First-principles data

crystal & symmetry & case & theory & remark & result & expt. \\
\hline
CuScO2 & C2/m, monoclinic & - & GGA-PBEsol & - & a-axis lattice constant 5.554 Å; unit-cell parameter b 3.207 Å; lattice constant c 5.957 Å; calculated density 4.627 g/cc; mean nearest-neighbour distance 1.890 Å; mean nearest-neighbour (NN) distance of scandium for a coordination number of 6 2.111 Å & - \\
SnGe2O6 & C2 & - & MACE-MPA-0 (machine-learned potential) & - & Voigt–Reuss–Hill shear modulus 16.64 GPa; Hill-averaged Young's modulus 41.13 GPa; highest Γ-point phonon frequency of the simulation cell 803.6 cm^-1; ν_VRH 0.235; longitudinal sound velocity vl (polycrystalline) 3.374 km s⁻¹; transverse acoustic velocity vT in polycrystalline form 1.985 km s⁻¹ & - \\
NbTaNa2O6 & P4/m, tetragonal & - & GGA-PBE & - & electron effective mass m* 0.43 m0 & - \\
SnWSe4 & P-6m2, hexagonal & Sb replacing Se (SbSe) (next to 3 W), 25% Sb doping & r²SCAN & doubtful: the average over energy may be far from the value at the Fermi level itself, and can even change the other way & electronic density of states near the Fermi level (within about 0.4 eV) 0.326 states/eV per atom & - \\
PtBaP & P2_13, cubic & Se replacing P (SeP), site fraction 1/8 & SevenNet-l3i5 (machine-learned potential) & - & ΔE_sub -0.32 eV & - \\
InGaAl2Se6 & Pm & - & GGA-PBEsol & - & a-axis lattice constant 6.135 Å; unit-cell parameter b 3.836 Å; lattice constant c 10.98 Å; calculated density 4.579 g/cc; mean nearest-neighbour distance 2.403 Å; interaxial angle β in the conventional cell 90.14 deg & - \\
Ga3PSb2 & I-4m2 & (100) surface, 4.2 Å film & GGA-PBE & - & specific surface energy 0.38 J m-2 & - \\
ScY3B8 & P6/mmm, hexagonal & - & GGA-PBEsol & - & mean atomic volume 11.3 Å³ per atom & - \\
MoWSe2Te2 & P-6m2, hexagonal & neutral W-on-Mo antisite defect (WMo), 24-atom simulation cell & rev-vdW-DF2 & - & theoretical maximum bandgap in the neighbourhood of the Fermi energy 0.759 eV; theoretical gap between the highest occupied and lowest unoccupied levels 0.759 eV & - \\
CdAl2 (100) surface & I4/mmm, tetragonal & film thickness 9.1 Å & GGA-PBEsol & - & electronic density of states near the Fermi level (within about 0.2 eV) 0.372 states/eV per atom & - \\
Ge3Si (11-20) surface & P3m1, trigonal & 12.0 Å film with H-terminated surfaces & GGA-PBE & - & distance between the slab's top and bottom atomic planes, not counting H 10.03 Å; minimum pair distance r_min (H atoms omitted) 2.414 Å & - \\
In2Cd3SiO8 & Cm, monoclinic & - & SevenNet-0 (machine-learned potential) & - & ΔHf -1.55 eV per atom & - \\
PbSnO2 & P4mm & sheet, 2 layers & rev-vdW-DF2 & doubtful & ionization energy 3.25 eV & - \\
Al2Ni (010) surface & P2_1/m, monoclinic & film thickness 4.2 Å & optB88-vdW & - & E_vac − EF 4.26 eV & - \\
antimonselite (Sb2Se3) & - & two-dimensional (2D) nanosheet, 1L & r2SCAN+D3(BJ) & - & theoretical minimum direct energy gap 1.079 eV & bulk Sb2Se3 (orthorhombic, Pnma): smallest direct gap 1.17 eV (298 K) \\
HfSTe & P3m1, trigonal & As replacing Te (AsTe), site fraction 1/9 & PBE+D3(BJ) & - & electronic density of states near the Fermi level (within about 0.4 eV) 0.198 states/eV per atom & - \\
NbTiHfN3 & Imm2, orthorhombic & - & LDA & - & electronic density of states near the Fermi level (within about 0.2 eV) 0.357 states/eV per atom & - \\
HfSe2 & P-3m1, trigonal & Br replacing Se (BrSe), 25% Br-doped, under -0.75% (0001) epitaxial strain & PBE+D3(BJ) & - & a-axis lattice constant 3.687 Å; lattice constant c 6.180 Å; average distance from the dopant site to its 3 nearest neighbors 2.762 Å; relative change in volume per atom 1.374 % & - \\
orthorhombic ZnSiN2 & Pna21 & - & PBE+D3(BJ) & - & theoretical bandgap 3.42 eV & - \\
Al3InAs4 (010) surface & Cm, monoclinic & film thickness 10.2 Å & GGA-PBEsol & - & theoretical bandgap 1.34 eV & - \\
TiSiC2 & P3m1, trigonal & neutral C vacancy (VC) (next to 3 Si and 1 Ti), 36-atom simulation cell, with respect to the elemental phases & LDA & doubtful: it includes the strain energy of another functional's geometry & E_form 2.47 eV & - \\
OsSe2 & - & (001) film, about 9 Å thick, with Te for the outermost Se & optB88-vdW & - & ionization energy 4.78 eV & - \\
Na2HCl & R-3m & (11-20) surface, 7.4 Å film & HSE06@PBE & - & CBM depth below vacuum 1.31 eV & - \\
BeCl2 & P-3m1 & sheet, 2 layers & HSE06@PBE & - & CBM depth below vacuum 1.23 eV & - \\